Q: What does BEEF-vdW on rescaled rev-vdW-DF2 geometries give for outward diffusive transport of F at the mixed Co–Si termination of CoSi2(110) (from the preferred subsurface site in the top 2.15 Å to the preferred adsorption site, at 1.2 F atoms per nm²) (remark: not checked against measurements)?
A: The zero-point-exclusive overall barrier height is 0.20 eV.

Task: estimate the ωB97M-V//r2SCAN+rVV10 result for the reaction O-InMe2* + O → O-InOMe* + Me (ligand's substitution by a radical; following O-H* + InMe3 → O-InMe2* + CH4; the grafted In is bonded to one O and one OH of the surface) on hydroxylated bixbyite In2O3(111) with 3.4 bridging OH/nm² (1.78 nm² surface cell) (remark: not checked against measurements; no saddle was found).
Answer: overall reaction barrier, maximum energy rise from any state to a subsequent state, including product desorption 0.29 eV

Task: estimate the RPBE//r2SCAN+rVV10 result for the reaction O-H* + BBr3 → O-BBr2* + HBr (first ligand exchange) on monoclinic HfO2(-111) hydroxylated to 2.3 terminal OH/nm² and 2.3 bridging OH/nm² (1.31 nm² supercell) (remark: r2SCAN+rVV10 missed its lab check on barriers; a higher saddle may lie on the way; a lower path may exist; the path ends above the lowest product, and the step's own rise may be far lower; the products lie above the transition state; the saddle covers only a later part of the step).
Answer: effective barrier with desorption included (largest climb from any state to a later one along the reaction path) 0.65 eV

Task: estimate the BEEF-vdW on rescaled rev-vdW-DF2 geometries result for N migration at Ru(10-10) (toward the bulk) (adsorbed nitrogen at 10.1 atoms per nm² (7 per cell), only the most loosely bound atom leaving the adlayer, from its most favorable surface site to its most favorable site at most 2.15 Å below the surface) (remark: not checked against measurements; metastable, as a structure with two adatoms bonded lies lower; the saddle leads to a state with another adatom moved).
Answer: zero-point-exclusive overall barrier height 0.85 eV

Task: estimate the rev-vdW-DF2//r2SCAN+rVV10 result for the reaction O-SiH2(NHtBu)* + O → O-SiH(NHtBu)* + OH (hydrogen abstraction by a radical; following O-H* + SiH2(NHtBu)2 → O-SiH2(NHtBu)* + tBuNH2; the grafted Si is bonded to one O of the surface) on α-cristobalite SiO2(101) slab with 4.9 single Si–OH groups per square nanometer of surface (1.63 nm² supercell) (remark: not checked against measurements; no saddle was found).
Answer: effective barrier with desorption included (largest climb from any state to a later one along the reaction path) 0.27 eV

Q: What does rev-vdW-DF2//r2SCAN+rVV10 give for the ligand transfer F* + Al(CH3)3 → CH3* + AlF(CH3)2, which hands CH3 to a top Zn atom (originally bonded to 4 F and 1 O; already with 1 CH3 in place of as many F; already 4.5 Å from its original site) on fluorinated wurtzite ZnO(10-10), with 11.9 F per nm² (1.34 nm² cell) (remark: r2SCAN+rVV10 missed its lab check on barriers; a higher saddle may lie on the way; a lower path may exist; a more strongly bound state lies off this path; the barrier may be largely the molecule's release from another site; the surface is metastable, as it has a lower form)?
A: The overall activation energy with desorption included, taken as the largest climb from any state to a later one is 1.24 eV.

Task: estimate the rev-vdW-DF2 result for inward diffusion of F at the Si/Ti-terminated Ti5Si3(0001) surface (the most weakly bound atom of an adsorbed layer of 10.4 F atoms/nm² (5 per cell), with the others left on the surface, from its most stable site on the surface to that up to 2.15 Å deep) (remark: not checked against measurements; metastable, as a structure with one of the layer's atoms under the surface lies lower).
Answer: zero-point-exclusive overall barrier height 1.11 eV, barrier zero-point correction ΔZPE -0.02 eV and pre-exponential factor at 300 °C 4.3e+12 s⁻¹

Task: estimate the rev-vdW-DF2//r2SCAN+rVV10 result for the etch step *Ta + *OH + HBr(g) → *Ta-Br + H2O(g) (HBr turning OH into H2O) on a-Ta2O5 surface with OH coverage of 4.7 nm⁻² (initial Ta coordination: O at 1.86, O at 1.90, O at 1.93, O at 1.97, O at 2.16, O at 2.17 Å, lateral cell area 1.27 nm²) (remark: not checked against measurements; a barrierless path may exist; a better way to the gas may need less; a higher saddle may lie on the way; one patch of a glass that a learned potential made; the saddle covers only a later part of the step; the surface is metastable, as it has a lower form).
Answer: effective barrier (largest energy rise from an earlier to a later state along the pathway, including desorption) 0.48 eV